LAK on r2SCAN geometries predicts that a Ga atom (bonded to 5 O; 3.18 Å from the defect) at an O vacancy (charge 0; the missing O was bonded to 2 Ga and 1 Zn; nearest metals Ga at 1.4 Å, Ga at 1.6 Å, Zn at 2.3 Å, Ga at 2.8 Å and Ga at 3.2 Å) in amorphous gallium-zinc oxide (5:1 Ga:Zn) (remark: such values missed their lab check; a learned potential made the glass) has a quadrupole coupling C_Q of ⁷¹Ga of -11.4 MHz.

HSE06 on r2SCAN geometries predicts that a Ga atom (bonded to 5 O; 3.68 Å from the defect) at interstitial H (charge -1; as a hydroxyl; nearest metals Ga at 2.4 Å, Ga at 2.5 Å, Ga at 2.5 Å, In at 2.9 Å and Ga at 3.2 Å) in amorphous indium-gallium oxide (1:2 In:Ga) (remark: such values missed their lab check; a learned potential made the glass; metals trap two of the electrons, and in HSE06 such forms are almost never as stable as charge +1; the sign means little, as η is near 1) has a quadrupole coupling C_Q of ⁷¹Ga of -15.0 MHz.

LAK on r2SCAN geometries predicts that a Ga atom (bonded to 4 O; 3.57 Å from the defect) at an O vacancy holding one H (charge -1; as H on metal; the missing O was bonded to 3 Ga; nearest metals Ga at 1.5 Å, Ga at 1.7 Å, Ga at 2.1 Å, Zn at 3.6 Å and Ga at 3.6 Å) in amorphous gallium-zinc oxide (2:1 Ga:Zn) (remark: such values missed their lab check; a learned potential made the glass; metals trap two of the electrons) has a quadrupole coupling C_Q of ⁷¹Ga of -17.9 MHz.

LAK on r2SCAN geometries gives a Ga atom (bonded to 4 O at 1.84 to 1.85 Å) in amorphous In-Ga-Zn oxide (In:Ga:Zn = 1:4:1) (defect-free, quenched sample 4) (remark: such values missed their lab check; a learned potential made the glass) a quadrupole coupling C_Q of ⁷¹Ga of 11.1 MHz.